tetragonal (P42/nmc) ZrO2 with Te on 6.25% of the cation sites, stress-free, one quasi-random Zr30Te2O64 cell; r2SCAN+rVV10; density (ρ): 6.115 g/cm^3; effective polar phonon frequency: 195 1/cm
Al4Ca [I4/mmm, #139], Ca randomly substituted for Al, concentration 8% on the aluminum sublattice, 6.0 per 100 sites overall; GGA-PBEsol (remark: the lattice partly rebuilt itself on relaxing); D_calc: 2.31 g/cm^3; relative volume difference from the pristine crystal with the same number of sites (uncertain by 0.5 percentage points or more): 5.4 %
polar o-Hf0.5Zr0.5O2 with 3.12% of the cations replaced by Ba and 1.56% of the O sites left vacant as compensation, (111) film, equibiaxial strain 0%, one SQS realization, cell contents Zr16Hf15BaO63; r2SCAN+rVV10; density (ρ): 8.109 g/cm^3; effective polar phonon frequency: 303 1/cm
(La, Ta)-codoped t-Hf0.5Zr0.5O2 (P42/nmc) with dopants on 6.25% and 6.25% of cation sites, respectively, in-plane cell vectors of the polar phase's (001) plane scaled by -2% biaxial strain, own orientation of lowest energy, one special quasi-random Hf14Zr14La2Ta2O64 cell; r2SCAN+rVV10; density (ρ): 8.388 g/cm^3; effective polar phonon frequency: 193 1/cm
rhodium [Fm-3m, #225], O atoms dispersed at random in the lattice interstices, concentration of 2.9 per 100 host sites; GGA-PBEsol; D_calc: 12.5 g/cm^3; relative volume difference from the pristine crystal with the same number of sites (uncertain by 0.5 percentage points or more): 2.5 %
polar o-Hf0.5Zr0.5O2 with 12.5% of the cations replaced by Ga and 3.12% of the O sites left vacant as compensation, zero stress, one Hf14Zr14Ga4O62 special quasirandom structure (SQS); r2SCAN+rVV10; density (ρ): 7.861 g/cm^3; effective polar phonon frequency: 289 1/cm
monoclinic ZrO2, space group P21/c, with Si on 6.25% and Ti on 6.25% of cation sites, zero stress, one Zr28Si2Ti2O64 special quasirandom structure (SQS); r2SCAN+rVV10 (remark: the monoclinic phase is strongly distorted); density (ρ): 5.619 g/cm^3; effective polar phonon frequency: 342 1/cm
tantalum nitride [P-6m2, #187], H randomly substituted for N, concentration 6% on the nitrogen sublattice, 2.9 per 100 sites overall; GGA-PBEsol; D_calc: 15.2 g/cm^3; relative volume difference from the pristine crystal with the same number of sites (uncertain by 0.5 percentage points or more): 0.1 %
wurtzite AlN with Mg on 8.33% of the cation sites and Ge on 8.33% of the cation sites, stress-free, one quasi-random Al40Mg4Ge4N48 cell; r2SCAN+rVV10; density (ρ): 3.493 g/cm^3; effective IR-active phonon frequency for E ⊥ c: 654 1/cm; effective polar phonon frequency along c: 603 1/cm
La-doped monoclinic ZrO2 (P21/c) with La on 12.5% of cation sites and charge-compensating vacancies on 3.12% of O sites, in-plane cell vectors of the polar phase's (001) plane scaled by -2% biaxial strain, own orientation of lowest energy, one special quasi-random Zr28La4O62 cell; r2SCAN+rVV10; density (ρ): 6.029 g/cm^3; effective polar phonon frequency: 306 1/cm
solid W(C16H20)H2 (C16H20 has SMILES CC(C)(c1ccc[cH-]1)C(C)(C)c1ccc[cH-]1), molecular crystal, space group C2/c, 4 formula units per primitive cell, hypothetical packing copied from the Mo analogue; rev-vdW-DF2; D_calc: 2.060 g/cm^3; lattice constant along the unique axis: 7.551 angstrom
cobalt aluminide [Pm-3m, #221], Al randomly substituted for Co, concentration 6% on the cobalt sublattice, 2.8 per 100 sites overall; GGA-PBEsol; D_calc: 6.10 g/cm^3; relative volume difference from the pristine crystal with the same number of sites (uncertain by 0.5 percentage points or more): 2.0 %
wurtzite GaN doped with 66.7% Sc on the cation sites, zero stress, one Sc32Ga16N48 special quasirandom structure (SQS); r2SCAN+rVV10; density (ρ): 4.413 g/cm^3; effective IR-active phonon frequency for E ⊥ c: 534 1/cm; effective polar phonon frequency along c: 271 1/cm
tantalum disilicide [P6222, #180], Ta lattice sites left vacant at random, concentration 37% on the tantalum sublattice, 12.2 per 100 sites overall; GGA-PBEsol; D_calc: 6.91 g/cm^3; relative volume difference from the pristine crystal with the same number of sites (uncertain by 0.5 percentage points or more): -4.4 %
amorphous Al2Sc, melt-quenched; GGA-PBEsol (remark: a learned potential made the glass); mass density (ρm): 2.93 g/cm^3; volume change from the Fd-3m crystal with as many atoms (uncertain by 0.5 points or more): 4.9 %
polar orthorhombic (Pca21) Hf0.5Zr0.5O2 with Al on 6.25% of the cation sites and W on 3.12% of the cation sites, zero stress, one Zr15Hf14Al2WO64 special quasirandom structure (SQS); r2SCAN+rVV10; density (ρ): 8.023 g/cm^3; effective polar phonon frequency: 298 1/cm
Ca-doped tetragonal (P42/nmc) Hf0.5Zr0.5O2 with Ca on 3.12% of cation sites and compensating vacancies on 1.56% of O sites, in-plane cell vectors of the polar phase's (111) plane scaled by -1% biaxial strain, own orientation of lowest energy, one special quasi-random Zr16Hf15CaO63 cell; r2SCAN+rVV10 (remark: the tetragonal cell is distorted, and is tetragonal only on average); density (ρ): 8.038 g/cm^3; effective polar phonon frequency: 255 1/cm
solid Sn(C5H10NS2)2(tBu)2 (C5H10NS2 has SMILES CC(C)N(C)C(=S)[S-]), molecular solid, P2/c, 2 f.u. per primitive cell; rev-vdW-DF2; D_calc: 1.473 g/cm^3; lattice constant along the unique axis: 6.845 angstrom
monoclinic (P21/c) HfO2 with Eu on 12.5% of the cation sites and compensating vacancies on 3.12% of the O sites, stress-free, one quasi-random Hf28Eu4O62 cell; r2SCAN+rVV10; density (ρ): 9.728 g/cm^3; effective polar phonon frequency: 331 1/cm
Ba-doped tetragonal (P42/nmc) ZrO2 with Ba on 3.12% of cation sites and compensating vacancies on 1.56% of O sites, in-plane cell vectors of the polar phase's (001) plane scaled by -2% biaxial strain, own orientation of lowest energy, one special quasi-random Zr31BaO63 cell; r2SCAN+rVV10; density (ρ): 6.114 g/cm^3; effective polar phonon frequency: 206 1/cm
monoclinic HfO2, space group P21/c, with In on 6.25% and Nb on 6.25% of cation sites, zero stress, one Hf28In2Nb2O64 special quasirandom structure (SQS); r2SCAN+rVV10; density (ρ): 9.765 g/cm^3; effective polar phonon frequency: 340 1/cm
layer-ordered wurtzite AlN with dopants filling adjoining basal planes in succession (Mg on 25% and Zr on 25% of all cation sites), Al24Mg12Zr12N48 supercell, cell shape and volume relaxed to zero stress; r2SCAN+rVV10; density (ρ): 3.844 g/cm^3; effective IR-active phonon frequency for E ⊥ c: 569 1/cm; effective polar phonon frequency along c: 531 1/cm
solid Ti(hmds)2Cl2, molecular solid, SG P212121, 4 f.u./primitive cell; rev-vdW-DF2; D_calc: 1.231 g/cm^3; shortest lattice parameter: 12.163 angstrom; median(a, b, c): 13.291 angstrom; max(a, b, c): 14.671 angstrom
amorphous W2N, nspin = 1; r²SCAN (remark: not checked against measurements; a learned potential made the glass); mass per unit volume: 16.05 g/cm^3; density of states at the Fermi level: 0.44 states/(eV atom)